{"compound": "CaZn2O3", "space_group": "Immm", "method": "HSE06", "crystal density [g cm⁻³]": 5.199, "average nearest-neighbour interatomic distance [Å]": 2.070, "lattice constant a [Å]": 3.174, "unit cell dimension b [Å]": 4.260, "cell length c [Å]": 10.34, "average Ca-site bond length (8 nearest neighbors) [Å]": 2.579}